Simulation summary

Calculations on Ra₂HgF₈ (space group Immm, no. 71) with DFT-r2SCAN yield a Fermi-level density of states g(EF) in the presence of SOC of 0.59 per eV per atom.
Calculations on FrPtTl (space group C2/m, no. 12) with DFT-r2SCAN yield a Fermi-level density of states g(EF) in the presence of SOC of 0.50 per eV per atom.
Calculations on SrMg₂PtGa (space group I4mm, no. 107) with DFT-r2SCAN yield a Fermi-level density of states g(EF) in the presence of SOC of 0.49 per eV per atom.
Calculations on La₂Pd₃CuSb₄ (space group P4̄m2, no. 115) with DFT-r2SCAN yield a Fermi-level density of states g(EF) in the presence of SOC of 0.34 per eV per atom.